C-for-Si substitution at the (011) twin boundary of C54-TiSi2, 3.53 solute atoms per nm², with a the shortest axis and c the longest | r²SCAN | nearest-neighbor C-Si distance (shortest): 1.91 Å | nearest-neighbor C-Ti distance (shortest): 2.37 Å | C solute Bader net charge: -1.85 e | expansion normal to the boundary relative to the clean boundary: -0.21 Å
C at the asymmetric 104° grain boundary (2 -3 5)/(-1 0 -1) in MnP-type NiSi, lowest arrangement found, 3.16 solute atoms per nm² | r²SCAN (remark: the solute changed the boundary's structure; a lower structure may exist; may depend on the cell's size) | nearest-neighbor C-Si distance (shortest): 1.84 Å | Bader charge averaged over the carbon impurity atoms: -1.62 e | average volume of Voronoi cells centered on C solute atoms: 9.4 Å^3